First-principles data

| compound | symmetry | system | functional | result |
|---|---|---|---|---|
| InGeSb | Cm, no. 8 | - | PBEsol | mean Sb-site bond distance (CN = 13) 3.290 Å |
| Ga<sub>2</sub>Li<sub>2</sub>ScCa | P-3m1, no. 164 | lattice parameters set to CaScCu<sub>2</sub>Ga<sub>2</sub> values | PBEsol | lowest zone-center optical phonon frequency (negative if imaginary) 119.2 cm^-1 |